| Formula | System | Method | Remark | Result |
|---|---|---|---|---|
| α-cristobalite SiO2(101) with 4.9 single silanols per nm² | band of the Si-O stretch of OH bonded to Si (mixed with the motion of the slab's own bonds; the higher in wavenumber of 2 such; one mode per cell) at the reacting site after the step O-H* + SiH3(NiPr2) → O-SiH3* + HNiPr2, 1.6 nm² cell | r2SCAN+rVV10 | the product may have lower forms | avg. bond length (stretching bonds) 1.616 Å; axial component of the bond's Cartesian interatomic force constant 28.8 eV/Å²; weight of the assigned motion in the band 70 % |
| β-Si3N4(0001) with 6.0 NH2 and 6.0 NH per nm² | band of the symmetric N-H stretch of weakly hydrogen-bonded NH2 bonded to Si (one mode per cell) at the reacting site after the step N-H* + Hf(NEtMe)4 → N-Hf(NEtMe)3* + HNEtMe, 1.5 nm² cell | rev-vdW-DF2 | the product may have lower forms | avg. bond length (stretching bonds) 1.021 Å |